{"compound": "Ir4TaHfB4", "space_group": "P1, No. 1", "method": "DFT (r2SCAN)", "net magnetic moment μ [μB per atom]": 0.00}
{"compound": "IrPS", "space_group": "Pca21, No. 29", "method": "r2SCAN+rVV10", "ρ_calc [g/cm3]": 9.37, "signed distance to the hull of all other phases (positive above) [meV atom⁻¹]": -220, "crystal binding energy relative to isolated atoms [eV/atom]": 5.64, "experiment": "IrPS (pyrite type): density 9.4 g/cm³ (298 K, X-ray density)"}